Simulation summary

Task: estimate the r2SCAN+rVV10 result for C-doped monoclinic ZrO2 (P21/c) with C on 3.12% of anion sites and charge-compensating vacancies on 3.12% of O sites (σ = 0, Zr32C2O60 supercell).
Answer: monoclinic angle 99.6 degrees and volume per cation site 35.42 Å³

Q: What does r2SCAN+rVV10 give for monoclinic P21/c HfO2 doped with 12.5% Ce on the cation sites (Hf28Ce4O64 SQS supercell, one configuration, matched to the polar phase's (001) plane at -2% biaxial strain, own lowest-energy orientation) (remark: the monoclinic phase is strongly distorted)?
A: The monoclinic angle is 98.6 degrees, the volume per cation site is 34.54 Å³ and the mean in-plane stress (positive if tensile) is -7.5 GPa.

Q: What does r2SCAN+rVV10 give for m-ZrO2 (space group P21/c) with substitutional La at 6.25% and Sc at 6.25% of cation sites plus charge-compensating vacancies at 3.12% of O sites (unstressed, disorder represented by a single Zr28La2Sc2O62 quasirandom cell)?
A: The monoclinic angle is 97.8 degrees and the volume per cation site is 35.47 Å³.